formula  space group  case  functional  remark  substitution energy [eV]
In$_3$GaS$_4$  Pm  tellurium substituting for sulfur (site 4 of 4), 1 of 16 replaced  GGA-PBEsol  doubtful: it relaxed to a cell whose proportions differ from the given one's by over 8%  0.98
Zr$_6$AlTe$_2$  P31m  phosphorus substituting for tellurium, 1 of 6 replaced  LDA  doubtful: it includes the strain energy of another functional's geometry  -1.22
Mg$_2$ScBiO$_6$  R3  tin substituting for scandium, 1 of 7 replaced  SevenNet-l3i5 (machine-learned potential)  -  4.07
delafossite CuInO2  R-3m  Mo substituting for Cu, 1 in 7  GGA-PBEsol  -  2.58
SrYZn2Ga2  C2/m  La substituting for Sr, 1 in 4  HSE  -  -0.40
Y$_2$Co$_5$Ni$_5$  Pmmm  palladium substituting for nickel (next to 4 Co and 4 Ni), 1 of 10 replaced  r²SCAN  -  -0.50
In$_7$Sn$_2$  P-31m  antimony substituting for tin, 1 of 6 replaced  r²SCAN+SOC  doubtful: it includes the strain energy of another functional's geometry  0.12
SrPbCdO$_2$Cl$_2$  Cm  bromine substituting for chlorine (next to 2 Cd and 2 Sr), 1 of 8 replaced  r²SCAN  -  0.37
RuAl$_6$  Cmcm  palladium substituting for aluminum (site 3 of 3), 1 of 24 replaced  GGA-PBEsol  -  -0.96
In$_5$GaSe$_3$S$_3$  P3m1  silicon substituting for gallium, 1 of 4 replaced  r²SCAN+D3(BJ)  -  1.96
sodium tin bromide  -  chlorine substituting for bromine (next to 3 Na and 3 Sn) in a sheet, 1 of 12 replaced  r²SCAN  -  -0.25
indium monosulfide  Pnnm  mercury substituting for indium, 1 of 16 replaced  r²SCAN  -  2.00
BaPdAg$_2$In$_4$  R-3m  iron substituting for palladium, 1 of 4 replaced  PET-OMat-S (machine-learned potential)  -  1.99
TiMo$_5$Al$_2$  P-4m2  silicon substituting for aluminum, 1 of 8 replaced  GGA-PBEsol  -  -0.90
TiMo$_2$Al$_8$  Cm  tantalum substituting for titanium, 1 of 5 replaced  r²SCAN  -  0.23
ScTl$_2$SbTe$_4$  P2/m  mercury substituting for thallium (site 1 of 2), 1 of 8 replaced  GGA-PBEsol  -  0.54